First-principles data

Compound & Symmetry & Functional & E_form [eV per atom] \\
\hline
ZnAlAsSe & R3m, #160 & r2SCAN meta-GGA & -0.74 \\
Cs3RbPb2Ge2 & C2 & r2SCAN+rVV10 & -0.33 \\
Mg2ScS3 & P-3m1 & r2SCAN+rVV10 & -1.84 \\
niobium platinum arsenide Nb6PtAs & Pm-3, #200 & r2SCAN+rVV10 & -0.40 \\